Computed values

crystal, space group, case, method, remark, result
Co4Ni4AsP3, I4mm, -, HSE, -, excess enthalpy over a mechanical mixture of P4/nmm CoNiP and P4/nmm CoNiAs 8.205 meV/atom
Ga5PAs3Sb, Imm2, -, r²SCAN, -, mass per unit volume 5.161 g cm⁻³; mean nearest-neighbour distance 2.459 Å; unit-cell parameter a 4.045 Å; lattice constant b 4.046 Å; c lattice constant 28.55 Å; average nearest-neighbor distance at the 4-coordinate Ga site 2.477 Å
InAl4P4Sb, "R3m, #160", -, LDA, -, elastic stiffness c33 152.2 GPa; elastic stiffness c44 34.61 GPa; Poisson's ratio (Voigt–Reuss–Hill average) 0.273; Vickers hardness (empirical model) 6.158 GPa; longitudinal wave speed c_L in a polycrystal 6.143 km/s; polycrystalline transverse sound velocity 3.432 km/s
Y2ScGaN4, "R3m, #160", -, LDA (VWN), -, calculated energy band gap 0.49 eV
Sr3CaGe4, "Cm, #8", -, MACE-MPA-0 (machine-learned potential), -, bulk modulus K 40 GPa
In2PdNi, "P4/mmm, #123", [001]–[100] shear strain: +6.75%, LDA, -, density of states within about 0.2 eV of the Fermi energy 0.388 states/eV per atom; average electron speed at the Fermi level 8.032 10⁵ m/s; strain energy per atom 15.73 meV/atom; shear stress τ 4.848 GPa
Pt2AgAu5, "I4/mmm, #139", uniaxially strained by -2% along [110], r²SCAN, -, volume per atom 16.8 A^3/atom
Au8Mn3Cu, C2/m, -, SevenNet-0 (machine-learned potential), doubtful: the cell and its end members may not have kept one structure, excess enthalpy over a mechanical mixture of I4/mmm Au2Cu and I4/mmm Au2Mn 3.550 meV/atom
PtRhB2, "I-4m2, #119", -, GGA-PBEsol, without LO-TO splitting, ω_max(Γ) 791 cm^-1
Pt4Au, "I4/m, #87", -, SCAN, -, density of states within about 0.4 eV of the Fermi energy 1.139 states/eV per atom
Cd3Se2Te, P3m1, +1.5% biaxial strain in the (0001) plane, SevenNet-0 (machine-learned potential), -, lowest zone-center optical phonon frequency (negative if imaginary) 18.42 cm^-1
Sc4In3N7, "R-3m, #166", -, GGA-PBEsol, doubtful, ε(0) 45.4
Ga3SbN3As, "P3m1, #156", -, HSE, -, density of states within about 0.2 eV of the Fermi energy 0.096 states/eV per atom
InGaAsSb, "Cc, #9", -, HSE, -, calculated lowest direct band-gap energy E_dir 0.508 eV
Mg2HfZrN4, "P2/m, #10", -, AM05, -, calculated energy band gap 1.05 eV
KYIn2I2Cl4, "P1, #1", -, GGA-PBEsol, -, polycrystalline transverse sound velocity 1.022 km/s; Debye temperature from elastic wave velocities 103.7 K